DFT results

[Ca(C₂H₆O₇P₂)(H₂O)₅]⁰(aq), capped trigonal prismatic, singlet, ligand bound by 2 phosphoryl O, protonated at alcohol O and phosphoryl O ×2; ligand, in any protonation state: 1-hydroxyethane-1,1-diphosphonate
functional: B3LYP-D4/C-PCM with no outer waters
shortest bond length from Ca to the ligand's phosphoryl O: 2.303 Å
longest bond length from Ca to the ligand's phosphoryl O: 2.372 Å
shortest Ca–O(water) distance: 2.411 Å
greatest calcium–oxygen bond length to an aqua ligand: 2.510 Å